With r2SCAN meta-GGA, we obtain for triclinic Li$_{4}$Al$_{3}$Ge$_{3}$Nb$_{5}$O$_{25}$ [P1, No. 1] an ε$_{s}$ of 22.5.
With r2SCAN meta-GGA, we obtain for tetragonal Ba$_{2}$MoO$_{5}$ [I4cm, No. 108] an ε$_{s}$ of 16.7.
Calculations on tetragonal MgAl$_{2}$Te$_{4}$ [I$\bar{4}$, No. 82] with HSEsol yield an ε$_{s}$ of 8.5.
Calculations on α-manganese sulfide with r2SCAN+rVV10, with HSE06's ε∞ yield an ε$_{s}$ of 21.3. As measured, MnS (Fm-3m) has a static permittivity of 20 (α).
Calculations on orthorhombic MgZnNBr [Pna2$_{1}$, No. 33] with r2SCAN meta-GGA yield an ε$_{s}$ of 8.4.
With r2SCAN+U, with HSE06's ε∞, we obtain for maricite sodium iron phosphate an ε$_{s}$ of 10.5.
With r2SCANh, we obtain for YTiTaO6 [P21/c] an ε$_{s}$ of 20.9. As measured, YTiTaO6 (Pbcn) has a static permittivity of 22.1 (ceramic, at microwave frequency).
With r2SCAN+U, we obtain for triclinic TiV$_{2}$O$_{7}$ [P1, No. 1] an ε$_{s}$ of 39.0.
Calculations on orthorhombic HfSnO$_{4}$ [Pmc2$_{1}$, No. 26] with PBE0 yield an ε$_{s}$ of 11.4.
With r2SCAN meta-GGA, we obtain for SnBrF [P212121] an ε$_{s}$ of 19.3.
With r2SCAN meta-GGA, we obtain for orthorhombic aluminum titanate (Al$_{2}$TiO$_{5}$) [Pnnm, No. 58] an ε$_{s}$ of 34.3.
With r2SCANh, we obtain for tetragonal Pb$_{4}$La$_{4}$Ti$_{7}$O$_{24}$ [I4/mmm, No. 139] an ε$_{s}$ of 86.3.
With r2SCANh, we obtain for rhombohedral magnesium cyanamide (MgCN$_{2}$) [R$\bar{3}$m, No. 166] an ε$_{s}$ of 8.0.
With r2SCAN meta-GGA, we obtain for cubic Ca$_{3}$CdO$_{4}$ [Pm$\bar{3}$m, No. 221] an ε$_{s}$ of 15.2.
With r2SCANh, we obtain for Cs7Li4TlTa4O16 [P1] an ε$_{s}$ of 10.4.
With r2SCAN+rVV10, we obtain for orthorhombic BaCdGeS$_{4}$ [Ama2, No. 40] an ε$_{s}$ of 8.8.
Calculations on cubic Y$_{3}$ScO$_{6}$ [Ia$\bar{3}$, No. 206] with r2SCAN0 yield an ε$_{s}$ of 12.8.
Calculations on tetragonal NbVO$_{4}$ [I4$_{1}$md, No. 109] with r2SCAN, with HSE06's ε∞ yield an ε$_{s}$ of 188.8.
With r2SCAN meta-GGA, we obtain for monoclinic boron sulfide (B$_{2}$S$_{3}$) [Cc, No. 9] an ε$_{s}$ of 8.1.
With HSE06 hybrid DFT, we obtain for CaZnTaN3 [Cc] an ε$_{s}$ of 11.6.
With r2SCAN+U, with HSE06's ε∞, we obtain for triclinic Fe$_{2}$TaO$_{5}$ [P$\bar{1}$, No. 2] an ε$_{s}$ of 46.8.
Calculations on cubic perovskite barium zirconate with r2SCAN meta-GGA yield an ε$_{s}$ of 54.5. Experimentally, it has a static permittivity of 43 (perovskite, 298 K).
With HSE06 hybrid DFT, we obtain for triclinic KN$_{3}$H [P1, No. 1] an ε$_{s}$ of 5.0.
With r2SCAN, with HSE06's ε∞, we obtain for CuMo2O7 [C2] an ε$_{s}$ of 28.2.